DFT results

optB88-vdW//rev-vdW-DF2 predicts that the reaction Ni(iPr-dad)2* → Ni(CH3CH(CH2)NCHCHNCH(CH3)CH3)(iPr-dad)* + H* on Ni-terminated δ-Ni2Si(100) (axes b < a < c) (iPr-dad: 1,4-diisopropyl-1,4-diazabutadiene) (remark: this method puts whole depositions too far uphill) has a reaction energy at infinite separation of the adsorbed species of -0.80 eV.

r²SCAN+rVV10//rev-vdW-DF2 predicts that the reaction Mo(N(CH3)2)3(NH2)* → Mo(N(CH3)2)3* + NH2* on Mo/N-terminated β-Mo2N(001) (remark: this method puts whole depositions too far uphill) has a reaction energy at infinite separation of the adsorbed species of -0.34 eV.